| Crystal | Method | Result |
|---|---|---|
| Cu2CdGeSe4(001) (I-42m) grown on LiI(100) (Fm-3m) | r²SCAN+rVV10 with HSE06 band edges | valence band discontinuity ΔEv (positive if higher in Cu2CdGeSe4) 1.32 eV; conduction band discontinuity ΔEc (positive if higher in Cu2CdGeSe4) -2.81 eV |
| TiO2(112) (I41/amd) grown on FeP2(101) (Pnnm) | r²SCAN+rVV10 with HSE06 band edges | valence band discontinuity ΔEv (positive if higher in TiO2) -2.23 eV; conduction band discontinuity ΔEc (positive if higher in TiO2) -0.248 eV |